Calculated properties

## AgCrFO3 (C2/m, #12), N_O center (1-fold site), 1 in 12
rVV10 results
net spin magnetic moment per cell: 1 Bohr magnetons
maximum local spin moment: 0.282 Bohr magnetons

## BeCd4S5 (I-4, #82), P_S center (next to 4 Cd), 1 in 15
r2SCAN meta-GGA results
net spin magnetic moment per cell: 1.001 Bohr magnetons
maximum local spin moment: 0.208 Bohr magnetons